compound, system, functional, remark, result
unmodified palladium (111), "ordered monolayer of the phosphonic acid C10H6F17O3P (R-PO(OH)2 → RPO3H* + ½ H2, R = 1H,1H,2H,2H-perfluorodecyl)", rev-vdW-DF2, "not checked against measurements; r2SCAN+rVV10's magnetism here may be an artefact; a small difference, which magnifies errors; at one density or more, without spin, though the layer may be magnetic", reaction energy per additional molecule as coverage goes from 2.54 to 3.05 nm⁻² (negative if favourable) -2.1 eV
clean RuAl(110) surface, "ordered monolayer of the phosphonic acid C4H11O3P (R-PO(OH)2 → RPO3* + H2, R = butyl)", optB88-vdW on rev-vdW-DF2 geometries, "not checked against measurements; r2SCAN+rVV10's magnetism here may be an artefact; a small difference, which magnifies errors; at one density or more, the molecules pull a cation off the surface, and may etch it", reaction energy per additional molecule as coverage goes from 3.19 to 3.99 nm⁻² (negative if favourable) 0.8 eV
unmodified rhodium (111), "ordered monolayer of the phosphonic acid C12H24F3O3P (R-PO(OH)2 → RPO3H* + ½ H2, R = 12,12,12-trifluorododecyl)", r²SCAN+rVV10 on rev-vdW-DF2 geometries, "not checked against measurements; a small difference, which magnifies errors", reaction energy per additional molecule as coverage goes from 3.22 to 4.02 nm⁻² (negative if favourable) -3.0 eV; reaction energy per additional molecule as coverage goes from 4.02 to 4.60 nm⁻² (negative if favourable) -2.3 eV
bare Re(0001), "ordered monolayer of the phosphonic acid C6H7O3P (R-PO(OH)2 → RPO3H* + ½ H2, R = phenyl)", rev-vdW-DF2, "not checked against measurements; a small difference, which magnifies errors", reaction energy per additional molecule as coverage goes from 3.81 to 4.36 nm⁻² (negative if favourable) -3.1 eV; reaction energy per additional molecule as coverage goes from 4.36 to 5.08 nm⁻² (negative if favourable) -3.3 eV